layer of adsorbed OH on the Si-terminated IrSi(011) slab (axes labelled so that b < a < c), simulation cell of 1.57 nm² in the surface plane
functional: optB88-vdW//rev-vdW-DF2
remark: not checked against measurements; the surface itself rearranges; at best metastable in rev-vdW-DF2
mean energy of formation per adsorbate from H2O(g) and H2(g) at 12.7 per nm²: -0.68 eV

reconstructed hydroxylated hexagonal La2O3(0001) (OH-terminated) with 0.8 OH/nm² replaced by Br, lateral cell area of 1.20 nm²
functional: r²SCAN+rVV10
remark: from a provisional projection
ICOHP(Br-La), mean for added Br bonded to 3 La: -1.57 eV
⟨ICOBI⟩(Br–La), added Br, CN_La = 3: 0.27

H/Si(111) (1 ML, on-top sites), ordered monolayer of the alkene C14H25F3 (Si-H* + R-CH=CH2 → Si-CH2CH2R*, R = 12,12,12-trifluorododecyl)
functional: r²SCAN+rVV10 on rev-vdW-DF2 geometries
remark: this kind of calculation missed its lab check
surface coverage giving the lowest energy per molecule, out of 3.13 and 3.91: 3.91 molecules/nm²

nitrogen substituted on the oxygen site at the 180° domain wall on (100) in ferroelectric Pca2_1 Hf0.5Zr0.5O2, with the tetragonal pattern reversed and the polar layers in register, cations ordered in planes that alternate along c, charge -1, defect at (0.25, 0.75, 0.25) of the non-polar parent's cell, 3-fold O site, one defect per 51 Å² of wall
functional: PBEsol on r²SCAN+rVV10 geometries
remark: not checked against measurements; the wall doesn't stay at some places; uncorrected for its images' field, which can attract the wall
E_b to the domain wall (positive if attractive): 0.044 eV

SrPb (Cmcm), r2SCAN structure, axes c < a < b
functional: LAK + Boltzmann transport with a constant mean free path
remark: the same calculation in r2SCAN missed its lab check; a component's sign depends on the scattering that is assumed; so anisotropic that a polycrystal's value can lie far from the mean
ordinary low-field Hall coefficient R_H for B ∥ a at 295 K (negative for electrons): -22.1 ×10⁻¹⁰ m³/C
ordinary Hall coefficient R_0 at 295 K in a weak field parallel to b (negative for electron-like carriers): 1.58 ×10⁻¹⁰ m³/C
ordinary Hall coefficient R_0 in the low-field limit (T = 295 K, H ∥ c, negative for electrons): -8.00 ×10⁻¹⁰ m³/C
ordinary Hall effect (OHE) coefficient averaged over orientations at 295 K (weak field, negative for electrons): -9.50 ×10⁻¹⁰ m³/C

clean β-Si3N4(0001) slab, Si atom (bonded to 3 C and N) of intact adsorbed SiMe3(NMe2), at a coverage of 0.67/nm²
functional: HSE06 ΔSCF on r²SCAN+rVV10 geometries
remark: not checked against measurements; the surface is metastable, as it has a lower form; at best metastable, as a reacted form is lower
Si 2p3/2 binding energy minus that of Si coordinated by one N and 3 C in gas-phase N-(trimethylsilyl)dimethylamine: 1.17 eV

4H-silicon carbide, carbon–boron defect pair (C_i–B_Si), 4H polytype, charge 0, spin 1/2, on the hexagonal site of Si, about Cs symmetry, nucleus: C with 4 Si at 1.87 to 1.89 Å, 4.29 Å from the atom with the most spin, mean of 2 alike
functional: r²SCAN on HSE06 geometries
∫(ρ↑ − ρ↓) dV over the atom's Voronoi cell: 0.012 electrons

single Ir atom adsorbed on Cu(110) at a biaxial strain of −1.5%
functional: transition-state theory on RPBE with r²SCAN+rVV10's prefactor
remark: not checked against measurements; the adatom is metastable, as it's lower once it enters or rearranges the surface
jump rate per path in the next-easiest direction after the easiest at 25 °C: 1.2e-25 s⁻¹
jump rate per path in the next-easiest direction after the easiest at 100 °C: 4.3e-18 s⁻¹
jump rate per path in the next-easiest direction after the easiest at 250 °C: 1.7e-09 s⁻¹
jump rate per path in the next-easiest direction after the easiest at 400 °C: 9.8e-05 s⁻¹

an isolated pair of neutral B and Xe atoms, lowest electronic state found, relative to the separate atoms
functional: scalar-relativistic ωB97M-V
remark: not checked against measurements
energy relative to the separated atoms at R = 2.8 Å: 0.095 eV
energy relative to the separated atoms at R = 3 Å: 0.022 eV

gaseous Ru(acac)2(CO)⁺, doublet, cation of: bis(acetylacetonato)(carbonyl)ruthenium
functional: ωB97X-D3(BJ)
stockholder (Hirshfeld) charge on Ru: 0.72 e
Hirshfeld charge on each acetylacetonato ligand: 0.08 e
Hirshfeld charge on the CO ligand: 0.12 e
Hirshfeld spin population ρ_spin(Ru): 0.82
Hirshfeld spin population on each acetylacetonato ligand: 0.11
Hirshfeld fragment spin population ρ_spin of the carbonyl ligand: -0.03

Si3N4 film on the Si(001) substrate, interstitial H (charge +1; 1.5 Å into the amorphous Si3N4 from the interface; nearest its centre are H at 0.0 Å, N at 1.0 Å and Si at 2.3 Å) in a stack
functional: PBEsol on HSE06 geometries
remark: atoms' shifts narrowly missed their lab check; one small model of the interface
defect-induced initial-state N 1s core-level shift for one atom 3.4 Å from the defect center: 0.49 eV
defect-induced initial-state N 1s core-level shift for one atom 3.5 Å from the defect center: 0.60 eV
defect-induced initial-state Si 2p core-level shift for one atom 3.5 Å from the defect center: 0.29 eV

Hf0.5Zr0.5O2:Mg (Pca2₁, 3.12% cation-site substitution, 1.56% of O sites vacant for charge balance), epitaxially strained to the (001) plane of the polar phase at +2% biaxial strain, in its own lowest-energy orientation, single Zr16Hf15MgO63 SQS
functional: LDA
remark: not checked against measurements
energy referenced to the polar Pca21 film: -13.3 meV per formula unit

elementary step Ti(NH2)F4* → Ti(NH)F4* + H* at the N/Ti-terminated (100) surface of TiN
functional: RPBE//rev-vdW-DF2
remark: this method puts whole depositions too far uphill
surface reaction energy ΔE, each adsorbate in its own cell: 0.79 eV

gas-phase fragmentation [SiH2(AsH3)]⁺ (rearranged structure) → [SiH(AsH3)]⁺ + H
functional: ωB97M-V//ωB97X-D3(BJ)
remark: not checked against measurements
0 K dissociation energy: 2.86 eV

gas-phase dissociative ionization e⁻ + Si(NMe2)2(OiPr) → Si(NMe2)2 + OiPr⁺ (rearranged) + 2 e⁻
functional: r²SCAN-D4//ωB97X-D3(BJ)
remark: not checked against measurements
thermodynamic energy threshold E_thr at 0 K: 8.73 eV

zinc blende Ga0.75Sc0.25N with Lu on 8.33% of the cation sites, stress-free, one quasi-random Ga32Sc12Lu4N48 cell
functional: r2SCAN
remark: not checked against measurements
lattice parameter a: 4.644 angstrom